formula, space group, case, theory, result
RuCoNi2Si8, Cmmm, +0.75% biaxial strain in the (001) plane, GGA-PBE, longest center-to-vertex distance in the Si coordination polyhedron 2.977 Å; relative change in the (001) interplanar spacing -0.796 %
Ta4Se5S3, Cm, -, r2SCAN+D3(BJ), V/N 21 Å^3/atom